Calculated properties

| formula | case | method | remark | stable charge with the Fermi level at the VBM of Si0.75Ge0.25 [e] | stable charge with the Fermi level at the CBM of Si0.75Ge0.25 [e] |
|---|---|---|---|---|---|
| Ni on Si's site near the interface of pseudomorphic Si0.75Ge0.25 on Si(001) | 2.1 Å deep in Si0.75Ge0.25, measured from interface 1, 4-fold coordinated by Si | HSE06 hybrid DFT | one site in one model; shallow levels aren't counted | 0.00 | -2 |